Calculated properties

According to HSE06 ΔSCF on r²SCAN+rVV10 geometries, an N atom (in C6H18N3Sn; bonded to 2 C and Sn, and to Hf of the surface; one of 2 alike) of the adsorbed product of the step Sn(NMe2)4 → Sn(NMe2)3* + NMe2* on pristine ($\bar{1}$11) facet of m-HfO$_2$ (θ = 0.76 nm⁻²) (remark: not checked against measurements; the product may have lower forms) has a core-level N 1s binding-energy shift (relative to N bonded to 2 C and Sn in gaseous Sn(NMe2)4) of 0.68 eV.